First-principles data

formula & space group & theory & c-axis resistivity scaling figure of merit (ρ$_{0λ}$) [10⁻¹⁶ Ω m²] \\
\hline
BaAuSn$_{3}$ & I4mm & PBEsol & 81.74 \\